Calculated properties

Crystal, System, Theory, Remark, Segregation energy from a substitutional site in bulk Mo (negative if bound) [eV]
Zn solute at the Σ13 (431)/[-111] symmetrical tilt grain boundary of bcc Mo, "substitutional at the most compressed Mo site, one solute per 1.01 nm²", DFT-r2SCAN, this method missed its lab check, -0.43